Computed values

compound; symmetry; system; functional; remark; result
an isolated pair of neutral Zr and Pd atoms; -; lowest electronic state found, positive if the Pd end is positive; scalar-relativistic r²SCAN; -; "dipole moment μ at an interatomic distance of 1.3 Å -1.08 D; dipole moment μ at an interatomic distance of 1.4 Å -1.36 D; dipole moment μ at an interatomic distance of 1.5 Å -1.53 D; dipole moment μ at an interatomic distance of 1.6 Å -1.66 D; dipole moment μ at an interatomic distance of 1.8 Å -1.97 D; dipole moment μ at an interatomic distance of 2 Å -2.38 D"
Al3V (vanadium trialuminide); I4/mmm; native vanadium interstitial, V-V split interstitial at V site, most stable configuration found, D0₂₂; PBEsol + dilute-defect thermodynamics with r²SCAN vibrations; not checked against measurements; "log10 of the equilibrium defect site fraction (per lattice site) at 400 °C, on-stoichiometry -32.1; base-10 logarithm of the equilibrium number of defects per lattice site at 400 °C in off-stoichiometric material with 0.2 at.% excess aluminum -38.5; base-10 logarithm of the equilibrium number of defects per lattice site at 400 °C in off-stoichiometric material with 0.2 at.% excess vanadium -27.4"
gas-phase reaction ZrCl3(acac) → ZrCl3 + acac; -; acac: acetylacetonato; CCSD(T)//PBE0-D3(BJ); not checked against measurements; bond-breaking enthalpy at 298 K 499.6 kJ/mol
InGaZnO4; P2/m; N on O's site next to a vacancy of O, with its cations ordered, on the O site with 2 Ga + 2 Zn neighbours at a mean 1.99 Å and the O site with 2 Ga + 2 Zn neighbours at a mean 1.99 Å, net spin 1 μB at charge +2 and 0 μB at charge +1, in a metastable form at charge +2; HISS; "the pair isn't bound at some charges; such values missed their lab check"; "relaxation energy in charge state +2, from the equilibrium geometry of charge state +1 1.08 eV; S (q = +2, from the q = +1 geometry) 35; energy of the effective phonon mode at charge +2, 1D configuration coordinate for the +2/+1 transition 26 meV; relaxation energy in charge state +1, from the equilibrium geometry of charge state +2 1.31 eV; S (q = +1, from the q = +2 geometry) 35; energy of the effective phonon mode at charge +1, 1D configuration coordinate for the +2/+1 transition 34 meV"
Σ17 (530) boundary between NaCl-type MgO grains tilted symmetrically about [001]; -; -; HSE06; "from thin grains and few k-points, so it can be tenths of an eV off; a lower structure may exist"; "calculated energy gap 4.93 eV; highest occupied level relative to the bulk valence band maximum 0.01 eV; E_LUL − E_CBM,bulk -1.59 eV"
OH-terminated amorphous SiO2 (4.1 OH nm⁻²); -; reaction OH* + pyrrole → NC4H4* + H2O, in-plane cell area 1.45 nm²; r²SCAN+rVV10; "this method missed its lab check on barriers; an approximate top, which may be no true saddle; one patch of a glass that a learned potential made; the slab has a lower form"; TS energy relative to separated reactants 0.81 eV
H-free amorphous silicon oxycarbide (9% C) with one extra Al atom; -; charge: 0, configurational average over supercells; r2SCAN; "not checked against measurements; the glass is a bond-switching model; charge or spin leaves the guest in some cells"; activation barrier for moving 10 Å from the ground-state site 3.20 eV
Ni/Si-terminated NiSi(111) with adsorbed CH3I; -; -; r²SCAN+rVV10//rev-vdW-DF2; the same calculation in rev-vdW-DF2 missed its lab check; "energy of adsorption (negative = exothermic) -0.70 eV; formation energy taking CH4(g), HI(g) and H2(g) as reference states 0.03 eV"
CCHCCO adsorbed on Ru(10-15); -; -; RPBE//rev-vdW-DF2; the same calculation in rev-vdW-DF2 missed its lab check; formation energy taking CH4(g), H2O(g) and H2(g) as reference states 6.03 eV
an isolated pair of neutral Kr and Hg atoms; -; lowest electronic state found, positive if the Hg end is positive; scalar-relativistic r²SCAN; -; "dipole moment μ at an interatomic distance of 0.35 Å -2.82 D; dipole moment μ at an interatomic distance of 0.4 Å -2.56 D; dipole moment μ at an interatomic distance of 0.45 Å 0.18 D; dipole moment μ at an interatomic distance of 0.5 Å 1.43 D; dipole moment μ at an interatomic distance of 0.6 Å -1.23 D; dipole moment μ at an interatomic distance of 0.7 Å -3.40 D"
180° DW on (010) in o-HfO2 (Pca21); -; Pbca-type wall configuration (polar layers in register, tetragonal pattern reversed) at a biaxial strain of -3% across the polar axis; HSE06 on r²SCAN+rVV10 geometries; not checked against measurements; "areal energy density of the domain wall -80.1 mJ/m²; collective domain-wall motion barrier (one step, O crossing the cation plane) 228.2 mJ/m²"
SiC (carborundum); P63mc; interstitial Li at the (3,1) single Shockley stacking fault on the (0001) plane, polytype 4H, Zhdanov numbers along the outward normal of the Si face, net charge +1; PBEsol on r²SCAN geometries; not checked against measurements; ΔE_seg (most stable site in or adjacent to the polar fault vs. the side where the guest is lower in energy, < 0 if bound) 0.009 eV
the gas-phase dissociative ionization e⁻ + C3F6 → C2F3⁺ + CF3 + 2 e⁻; -; parent molecule: hexafluoropropene; CCSD(T)//ωB97X-D3(BJ); a ground state's spin is unsure; reaction threshold energy from thermochemistry at 0 K 14.83 eV
4H-SiC:P (P63mc, 1.56% of C sites, [P] = 7.6×10²⁰ cm⁻³); -; uncharged dopants in a regular array, each on a hexagonal site next to 4 silicon atoms, r2SCAN lattice as before doping, 3m symmetry at the dopant, SOC ignored; LAK on r²SCAN geometries; "not checked against measurements; another form is close in energy, and other methods may prefer it"; Fermi level relative to the conduction band minimum 0.297 eV
gas-phase dissociative electron attachment e⁻ + TiCp2 → TiCp⁻ + Cp; -; -; B2GP-PLYP-D3(BJ)//ωB97X-D3(BJ); "not checked against measurements; a ground state's spin is unsure"; reaction threshold energy from thermochemistry at 0 K 4.46 eV
regular C-C bond with added O near the interface of SiO2 on the polar faces of 4H-SiC (model 4); -; 1.1 Å deep in 4H-SiC, interface 1, Si-face (0001) 4H-SiC/SiO2; r2SCAN; "one site in one model; the defect moves or rebonds away from this site; not checked against measurements"; "energy change on passivation with the atomic chemical potential set by O2 molecules and the Fermi level at the center of the 4H-SiC bandgap (negative if energy is released) -1.59 eV; passivation reaction energy (negative if exothermic) from H2O, releasing H2 (Fermi level at mid-gap of 4H-SiC) 0.90 eV"